Calculated properties

Calculations on CFN [P4/nmm] with optB88-vdW (remark: doubtful) yield a hole mass (harmonic mean over directions) of 2.781 m_e.

Calculations on BaGeBr6 [Fm-3m] with PBEsol (remark: doubtful) yield a hole mass (harmonic mean over directions) of 1.938 m_e.